DFT results

* BeNi2Si (P4/mmm), neutral V_Si defect, calculated in a cell of 32 atoms: r2SCAN+rVV10 near-Fermi-level density of states (DOS, window half-width ≈ 0.4 eV) 0.476 states/eV per atom